Calculations on trigonal Ge₃Si₃N₈ (space group P31c, No. 159) with PBE0@PBE yield a calculated electronic band gap of 5.86 eV. With CHGNet 0.3.0+D3(BJ) (machine-learned potential), we obtain for tetragonal RbKMnF₄ (space group I4mm, No. 107) (remark: without LO-TO splitting) an ω_max(Γ) of 360 1/cm. Calculations on rhombohedral PtCu₂Al₂ (space group R3m, No. 160) with SevenNet-l3i5 (machine-learned potential) (remark: without LO-TO splitting) yield an ω_max(Γ) of 422 1/cm. With AM05, we obtain for tetragonal HfSn₃O₈ (space group P4̄m2, No. 115) a mean atomic volume of 11.3 Å3/atom. Calculations on an isolated sheet of Zr₂TaNbS₄Se₄ (+1.5% in-plane biaxial strain) with PET-OMat-S (machine-learned potential) yield an energy difference ΔE with respect to the unstrained lattice of 4.403 meV atom⁻¹ and an avg. in-plane σ2D (tension > 0) of 1.214 N/m. With LDA, we obtain for Ga2CS (space group R3m) a formation energy from the elements of -0.06 eV atom⁻¹. With PBEsol, we obtain for monoclinic MgVAsO₆ (space group Cm, No. 8) (at 4.5 gigapascals) a mean atomic volume of 10.4 Å3/atom. With PET-OMat-S (machine-learned potential), we obtain for NbAsI (space group Cm) (-4.5% uniaxial strain along [100], other dimensions held) an energy difference ΔE with respect to the unstrained lattice of 13.33 meV atom⁻¹ and a stress along the uniaxial loading direction (positive for tension) of -3.508 GPa. With LDA, we obtain for orthorhombic Cu₆InBi (space group Pmm2, No. 25) (+3% equibiaxial strain in (001)) a density of states within about 0.2 eV of the Fermi energy of 0.268 states/eV per atom, an energy difference ΔE with respect to the unstrained lattice of 11.79 meV atom⁻¹ and an average of the two in-plane principal stresses (tension taken as positive) of 4.248 GPa. Measurements on LiBiO3 (Pccn) at ambient pressure find an optical gap of 1.63 eV (diffuse reflectance). Calculations on rhombohedral LiBiO₃ (space group R3̄c, No. 167) (at 5 gigapascals) with PBE0@PBE yield a calculated electronic band gap of 2.68 eV. With PBE+U, we obtain for hexagonal RbSn₃VO₉ (space group P6̄c2, No. 188) a calculated E_CBM − E_VBM over the mesh k-points only (may exceed the true Eg, taken as 0 if below 0.1 eV) of 1.60 eV. With PBE, we obtain for trigonal LiAgSn₂ (space group P3̄m1, No. 164) a calculated electronic band gap of 0.00 eV.